At the r2SCAN+rVV10 level, Cs2PaBr5F (I4mm) shows a cell volume per atom of 36 A^3/atom. According to r2SCAN, LiGaSiF6 (P312) has an energy separation ΔE to the next valence band of 2.21 eV. According to r2SCAN, Sc6AsO12 (R-3) has a magnetization M of 0.1 μ_B/atom. At the r2SCAN level, MgZrAs2 (R-3m) shows a reflectance at 450 nm of 30 %, a reflectance at 550 nm of 33 %, a reflectance at 633 nm of 48 % and a reflectance at 650 nm of 51 %. According to r2SCAN+rVV10, C8H6N6NiZn (C2/c) has a shear modulus μ of 6.9 GPa, a Young's modulus of 18.7 GPa, a Poisson ratio (ν) of 0.35, a theoretical density of 1.81 g/cm^3, a bulk modulus B of 14.7 GPa and a universal anisotropy index A^U of 5.4. According to r2SCAN+rVV10, Cs2Sc2TiS6 (C2/m) has a hole effective mass along the b axis of 0.43 m_0, a m_h* along a of 0.43 m_0 and an out-of-plane hole effective mass (⊥ ab) of 44 m_0. According to r2SCAN+rVV10, CsMnAs (P4/nmm) has a shear modulus μ of 19.4 GPa, a Young's modulus of 46.1 GPa, a Poisson ratio (ν) of 0.19, a theoretical density of 5.16 g/cm^3, a bulk modulus B of 23.4 GPa and a universal anisotropy index A^U of 1.2. At the r2SCAN level, Zr2Pt2Zn3 (C2/m) shows a density of states at the Fermi level with spin-orbit coupling of 0.46 per eV per atom and a cohesive energy E_c including the spin-orbit interaction of 4.47 eV per atom.